First-principles data

Task: estimate the HISS result for interstitial H in amorphous Al-Sn-Zn oxide (Al:Sn:Zn = 1:2:4) (12 sampled sites that can trap electrons, Fermi level at the conduction band minimum) (remark: a learned potential made the glass; not checked against measurements).
Answer: share of sites most stable in charge state -1 50 % and share of sites most stable in charge state +1 50 %